Simulation summary

r²SCAN+rVV10 gives the reaction AlMe3 → AlMe2* + Me* (dissociative adsorption) on bare GaN(10-10) (0.99 nm² surface cell) a final length of the Al-N bond formed in the reaction of 1.86 angstrom and a final length of the C-Ga bond formed in the reaction of 2.00 angstrom.